Computed values

Calculations on SiH(GeH3)2-H + OH⁻ (aqueous Si-H cleavage, SiGe cluster model) (microsolvated by 3 extra waters, 1 mol/L etchant, associative route) with DLPNO-CCSD(T)/CBS//B3LYP-D4 plus ωB97M-V/SMD solvation (remark: this method missed its lab check; the change with temperature is unreliable) yield a log10 of the pseudo-first-order Eyring rate constant per bond in s⁻¹ at 80 °C and 1 mol/L etchant of -0.6. Calculations on Si-Si scission by HF(aq) (Si model cluster: Si(OH)3-SiH3) (microsolvated by 4 extra waters, 1 mol/L etchant, associative route) with DLPNO-CCSD(T)/CBS//B3LYP-D4 plus ωB97M-V/SMD solvation (remark: this method missed its lab check; the change with temperature is unreliable) yield a log10 of the pseudo-first-order Eyring rate constant per bond in s⁻¹ at 80 °C and 1 mol/L etchant of 0.0. With PBE0-D3(BJ)/SMD//B3LYP-D4, we obtain for the aqueous-phase reaction of F⁻ with Si(OH)3-SiH3 (Si cluster model) that breaks the Si-Si bond (microsolvated by 6 extra waters, 1 mol/L etchant, associative route) (remark: this method missed its lab check; the change with temperature is unreliable) a log10 of the pseudo-first-order Eyring rate constant per bond in s⁻¹ at 80 °C and 1 mol/L etchant of 4.8. With r²SCAN-D4/SMD//B3LYP-D4, we obtain for H2SO4-induced splitting of Ge(OH)3-OGe(OH)3 (GeO2 model cluster) at its Ge–O bond under aqueous conditions (extra explicit H2O: 3, etchant: 1 mol/L, preassociated, mechanism: associative) (remark: this method missed its lab check; the change with temperature is unreliable) a log₁₀(k_TST/s⁻¹) per bond (80 °C, [preassociated etchant] = 1 M) of 7.0 and a log₁₀(k_TST/s⁻¹) per bond (160 °C, [preassociated etchant] = 1 M) of 5.9. Calculations on the wet-etch reaction in which aqueous F⁻ breaks the Ge-H bond of a Ge(SiH3)(OH)2-H cluster modeling SiGe (microsolvated by 3 extra waters, 1 mol/L etchant, associative route) with LC-ωPBE-D3(BJ)/SMD//B3LYP-D4 (remark: this method missed its lab check; the change with temperature is unreliable; ωB97M-V's barriers for Ge and SiGe are far above those from measured etch rates) yield a log10 of the pseudo-first-order Eyring rate constant per bond in s⁻¹ at 80 °C and 1 mol/L etchant of -10.2. Calculations on the aqueous-phase HOCl oxidation of the Si(SiH3)2(OH)-SiH3 cluster model of Si at its Si-Si bond (concerted oxidation with 3 additional explicit waters, etchant concentration 1 mol L⁻¹) with LC-ωPBE-D3(BJ)/SMD//B3LYP-D4 (remark: this method missed its lab check; the change with temperature is unreliable) yield a log10 of the pseudo-first-order Eyring rate constant per bond in s⁻¹ at 80 °C and 1 mol/L etchant of -1.1. With PBE0-D3(BJ)/SMD//B3LYP-D4, we obtain for the wet-etch step in which aqueous HF2⁻ cleaves SiF3-H at the Si-H bond (microsolvated by 3 extra waters, 1 mol/L etchant, associative route) (remark: this method missed its lab check; the change with temperature is unreliable; rough, as its top isn't a saddle) a log10 of the pseudo-first-order Eyring rate constant per bond in s⁻¹ at 80 °C and 1 mol/L etchant of 6.9. Calculations on Si–Si bond scission by aqueous OH⁻ in SiH(GeH3)2-SiH3 (SiGe cluster model) (microsolvated by 3 extra waters, 1 mol/L etchant, associative route) with r²SCAN-D4/SMD//B3LYP-D4 (remark: this method missed its lab check; the change with temperature is unreliable) yield a log10 of the pseudo-first-order Eyring rate constant per bond in s⁻¹ at 80 °C and 1 mol/L etchant of 1.5. With r²SCAN-D4/SMD//B3LYP-D4, we obtain for the aqueous cleavage of the B-N bond of B(OH)2-NHBH2 (a cluster model of boron nitride) by H3PO4 (3 further explicit waters, etchant at 1 mol/L, associative path) (remark: this method missed its lab check; the change with temperature is unreliable) a log10 of the pseudo-first-order Eyring rate constant per bond in s⁻¹ at 80 °C and 1 mol/L etchant of 0.2 and a log10 of the pseudo-first-order Eyring rate constant per bond in s⁻¹ at 160 °C and 1 mol/L etchant of 0.6. With LC-ωPBE-D3(BJ)/SMD//B3LYP-D4, we obtain for the aqueous oxidation of the Si-H bond of SiH(GeH3)2-H (a cluster model of SiGe) by HO2⁻ (3 further explicit waters, etchant at 1 mol/L, multistep oxidation) (remark: this method missed its lab check; the change with temperature is unreliable) a log10 of the pseudo-first-order Eyring rate constant per bond in s⁻¹ at 80 °C and 1 mol/L etchant of -5.3. With ωB97M-V/C-PCM//B3LYP-D4, we obtain for the Si–N bond-breaking reaction between H2PO4⁻ and a cluster mimicking silicon nitride (SiF3-NHSiH3) under aqueous conditions (microsolvated by 3 extra waters, 1 mol/L etchant, associative route) (remark: this method missed its lab check; the change with temperature is unreliable; ωB97M-V's Si-N barriers are far below those from measured etch rates) a log10 of the pseudo-first-order Eyring rate constant per bond in s⁻¹ at 80 °C and 1 mol/L etchant of 5.5 and a log10 of the pseudo-first-order Eyring rate constant per bond in s⁻¹ at 160 °C and 1 mol/L etchant of 6.8. With PBE0-D3(BJ)/SMD//B3LYP-D4, we obtain for the aqueous cleavage of the Ga-N bond of Ga(OH)2(H2O)-NHGa(OH)2(H2O) (a cluster model of GaN) by HBr (3 further explicit waters, etchant at 1 mol/L, its parts already together, a path on which the metal first binds the new group) (remark: this method missed its lab check; the change with temperature is unreliable; the metal has fewer neighbors than in many solids, so may react far more easily than its film; the metal may hold too few waters; ωB97M-V's barriers on metals are below measured ones; forms with a further bridge, which can be much lower, were left out) a log₁₀(k_TST/s⁻¹) per bond (80 °C, [preassociated etchant] = 1 M) of 3.4. With r²SCAN-D4/SMD//B3LYP-D4, we obtain for the aqueous cleavage of the Si-O bond of Si(OSiH3)2F-OSiH3 (a cluster model of SiO2) by acid hydrolysis with H3O⁺ (3 further explicit waters, etchant at 1 mol/L, associative path) (remark: this method missed its lab check; the change with temperature is unreliable; probably too high, as the hydronium must stay beside the bond) a log10 of the pseudo-first-order Eyring rate constant per bond in s⁻¹ at 80 °C and 1 mol/L etchant of -3.8 and a log10 of the pseudo-first-order Eyring rate constant per bond in s⁻¹ at 160 °C and 1 mol/L etchant of -2.5. With PBE0-D3(BJ)/SMD//B3LYP-D4, we obtain for Ge–H bond cleavage in the germanium cluster model GeH(GeH3)F-H by OH⁻ in aqueous solution (microsolvated by 3 extra waters, 1 mol/L etchant, associative route) (remark: this method missed its lab check; the change with temperature is unreliable; rough, as its top isn't a saddle; ωB97M-V's barriers for Ge and SiGe are far above those from measured etch rates) a log10 of the pseudo-first-order Eyring rate constant per bond in s⁻¹ at 80 °C and 1 mol/L etchant of -2.7. With r²SCAN-D4/SMD//B3LYP-D4, we obtain for the oxidation of the Si-Ge bond in the SiGe cluster model Si(GeH3)2(OH)-GeH3 by aqueous peracetic acid (stepwise oxidative pathway, 1 M etchant, 3 added explicit waters) (remark: this method missed its lab check; the change with temperature is unreliable; ωB97M-V's barriers for Ge and SiGe are far above those from measured etch rates) a log10 of the pseudo-first-order Eyring rate constant per bond in s⁻¹ at 80 °C and 1 mol/L etchant of 1.2. Calculations on the Si–N bond-breaking reaction between NH2O⁻ and a cluster mimicking silicon nitride (Si(NH2)3-NHSiH3) under aqueous conditions (microsolvated by 3 extra waters, 1 mol/L etchant, associative route) with ωB97M-V/C-PCM//B3LYP-D4 (remark: this method missed its lab check; the change with temperature is unreliable; ωB97M-V's Si-N barriers are far below those from measured etch rates) yield a log10 of the pseudo-first-order Eyring rate constant per bond in s⁻¹ at 80 °C and 1 mol/L etchant of 0.8. Calculations on the aqueous cleavage of the Si-Si bond of Si(OH)-Si at a corner of a ten-atom cage cut from silicon and capped with H, as on a (111) face (a cluster model of silicon) by HF2⁻ (3 further explicit waters, etchant at 1 mol/L, associative path) with ωB97M-V/C-PCM//B3LYP-D4 (remark: this method missed its lab check; the change with temperature is unreliable) yield a log10 of the pseudo-first-order Eyring rate constant per bond in s⁻¹ at 80 °C and 1 mol/L etchant of 0.1. With DLPNO-CCSD(T)/CBS//B3LYP-D4 plus ωB97M-V/SMD solvation, we obtain for HF-promoted aqueous Si–F hydrolysis in Si(SiH3)3–F (a model cluster for Si after halogen etching) (microsolvated by 3 extra waters, 1 mol/L etchant, associative route) (remark: this method missed its lab check; the change with temperature is unreliable) a log10 of the pseudo-first-order Eyring rate constant per bond in s⁻¹ at 80 °C and 1 mol/L etchant of -1.8. With PBE0-D3(BJ)/SMD//B3LYP-D4, we obtain for the aqueous cleavage of the Ge-H bond of Ge(OH)3-H by HF2⁻ (3 further explicit waters, etchant at 1 mol/L, associative path) (remark: this method missed its lab check; the change with temperature is unreliable; ωB97M-V's barriers for Ge and SiGe are far above those from measured etch rates) a log10 of the pseudo-first-order Eyring rate constant per bond in s⁻¹ at 80 °C and 1 mol/L etchant of -4.8. Calculations on the aqueous cleavage of the Si-O bond of Si(OH)3-OSi(OH)3 (a cluster model of SiO2) by HF with acetic acid (3 further explicit waters, etchant at 1 mol/L, its parts already together, associative path) with r²SCAN-D4/SMD//B3LYP-D4 (remark: this method missed its lab check; the change with temperature is unreliable) yield a log₁₀(k_TST/s⁻¹) per bond (80 °C, [preassociated etchant] = 1 M) of 5.2. With ωB97M-V/C-PCM//B3LYP-D4, we obtain for F⁻-induced Si–N bond scission in Si(NH2)2(OH)-N(SiH3)2 (a cluster representing silicon nitride) in water (microsolvated by 3 extra waters, 1 mol/L etchant, associative route) (remark: this method missed its lab check; the change with temperature is unreliable; ωB97M-V's Si-N barriers are far below those from measured etch rates) a log10 of the pseudo-first-order Eyring rate constant per bond in s⁻¹ at 80 °C and 1 mol/L etchant of -1.2. With r²SCAN-D4/SMD//B3LYP-D4, we obtain for the breaking of the germanium-germanium bond in GeH2(GeH3)-GeH3 (a molecular model of germanium) by the NH2O⁻ ion in water (direct mechanism with no adduct intermediate, 3 additional explicit waters, etchant concentration 1 mol/L) (remark: this method missed its lab check; the change with temperature is unreliable; ωB97M-V's barriers for Ge and SiGe are far above those from measured etch rates) a log10 of the pseudo-first-order Eyring rate constant per bond in s⁻¹ at 80 °C and 1 mol/L etchant of -4.9. Calculations on the aqueous cleavage of the Hf-O bond of Hf(OH)3-OTi(OH)3 (a cluster model of doped or mixed HfO2) by HF (3 further explicit waters, etchant at 1 mol/L, a path on which the metal first binds the new group) with LC-ωPBE-D3(BJ)/SMD//B3LYP-D4 (remark: this method missed its lab check; the change with temperature is unreliable; the metal has fewer neighbors than in many solids, so may react far more easily than its film; the metal may hold too few waters; ωB97M-V's barriers on metals are below measured ones; forms with a further bridge, which can be much lower, were left out) yield a log10 of the pseudo-first-order Eyring rate constant per bond in s⁻¹ at 80 °C and 1 mol/L etchant of 2.4. Calculations on Ge-Si bond oxidation in an aqueous medium with H2O2 as the oxidizing agent (SiGe represented by a GeH2(OH)-SiH3 cluster) (stepwise oxidative pathway, 1 M etchant, 3 added explicit waters) with ωB97M-V/C-PCM//B3LYP-D4 (remark: this method missed its lab check; the change with temperature is unreliable; ωB97M-V's barriers for Ge and SiGe are far above those from measured etch rates) yield a log10 of the pseudo-first-order Eyring rate constant per bond in s⁻¹ at 80 °C and 1 mol/L etchant of -1.7. Calculations on the reaction of the HF2⁻ anion with GeH(GeH3)(SiH3)–SiH3 (model compound for SiGe) that cleaves the Ge–Si linkage in water (direct mechanism with no adduct intermediate, 3 additional explicit waters, etchant concentration 1 mol/L) with LC-ωPBE-D3(BJ)/SMD//B3LYP-D4 (remark: this method missed its lab check; the change with temperature is unreliable; ωB97M-V's barriers for Ge and SiGe are far above those from measured etch rates) yield a log10 of the pseudo-first-order Eyring rate constant per bond in s⁻¹ at 80 °C and 1 mol/L etchant of -15.5. With DLPNO-CCSD(T)/CBS//B3LYP-D4 plus ωB97M-V/SMD solvation, we obtain for the aqueous cleavage of the Si-C bond of Si(OH)3-CH3 (a cluster model of a low-k organosilicate) by NH2O⁻ (3 further explicit waters, etchant at 1 mol/L, associative path) (remark: this method missed its lab check; the change with temperature is unreliable; B3LYP-D4 and ωB97M-V disagree, so the saddle may be misplaced) a log10 of the pseudo-first-order Eyring rate constant per bond in s⁻¹ at 80 °C and 1 mol/L etchant of -7.6. Calculations on HCl-mediated Si–N bond cleavage in the SiF3-N(SiH3)2 cluster model of SiN_x in water (extra explicit H2O: 3, etchant: 1 mol/L, preassociated, mechanism: associative) with PBE0-D3(BJ)/SMD//B3LYP-D4 (remark: this method missed its lab check; the change with temperature is unreliable; ωB97M-V's Si-N barriers are far below those from measured etch rates) yield a log₁₀(k_TST/s⁻¹) per bond (80 °C, [preassociated etchant] = 1 M) of 2.7. With LC-ωPBE-D3(BJ)/SMD//B3LYP-D4, we obtain for SiF3–CH3 + HF (aqueous Si–C cleavage, low-k organosilicate cluster model) (microsolvated by 4 extra waters, 1 mol/L etchant, associative route) (remark: this method missed its lab check; the change with temperature is unreliable) a log10 of the pseudo-first-order Eyring rate constant per bond in s⁻¹ at 80 °C and 1 mol/L etchant of -9.7. With ωB97M-V/C-PCM//B3LYP-D4, we obtain for the aqueous cleavage of the Si-O bond of Si(OH)3-OCH3 (a cluster model of deposited SiO2) by acid hydrolysis with H3O⁺ (3 further explicit waters, etchant at 1 mol/L, associative path) (remark: this method missed its lab check; the change with temperature is unreliable; probably too high, as the hydronium must stay beside the bond) a log10 of the pseudo-first-order Eyring rate constant per bond in s⁻¹ at 80 °C and 1 mol/L etchant of 1.3 and a log10 of the pseudo-first-order Eyring rate constant per bond in s⁻¹ at 160 °C and 1 mol/L etchant of 1.5. Calculations on the aqueous cleavage of the Si-O bond of Si(OH)3-OSiH3 (a cluster model of SiO2) by HF with acetic acid (3 further explicit waters, etchant at 1 mol/L, its parts already together, associative path) with LC-ωPBE-D3(BJ)/SMD//B3LYP-D4 (remark: this method missed its lab check; the change with temperature is unreliable) yield a log₁₀(k_TST/s⁻¹) per bond (80 °C, [preassociated etchant] = 1 M) of 3.9. With PBE0-D3(BJ)/SMD//B3LYP-D4, we obtain for H2SO4-induced splitting of Si(OH)3-OSiH3 (SiO2 model cluster) at its Si–O bond under aqueous conditions (extra explicit H2O: 3, etchant: 1 mol/L, preassociated, mechanism: associative) (remark: this method missed its lab check; the change with temperature is unreliable) a log₁₀(k_TST/s⁻¹) per bond (80 °C, [preassociated etchant] = 1 M) of 1.0 and a log₁₀(k_TST/s⁻¹) per bond (160 °C, [preassociated etchant] = 1 M) of 1.3. With LC-ωPBE-D3(BJ)/SMD//B3LYP-D4, we obtain for the reaction in which water breaks the Si-Cl bond of aqueous Si(OH)3-Cl (3 additional explicit water molecules, pure water, associative mechanism) (remark: this method missed its lab check; the change with temperature is unreliable) a lg(k/s⁻¹) per bond from Eyring theory in pure H2O at 80 °C of 4.9 and a lg(k/s⁻¹) per bond from Eyring theory in pure H2O at 160 °C of 4.8.